First-principles data

Compound & Space group & System & Method & Isotope shift of the harmonic wavenumber (D in place of the defect's H) [cm-1] & Harmonic H/D wavenumber ratio (D in place of the defect's H) \\
\hline
rutile germania & P4$_{2}$/mnm, tetragonal & H-Si pair ($\mathrm{H_{i}}$–$\mathrm{Si_{Ge}}$), charge +1, Cs symmetry, local vibrational mode: the 2nd highest of 4, a bend or wag of H across its bond to O & r2SCAN & -335.3 & 1.364 \\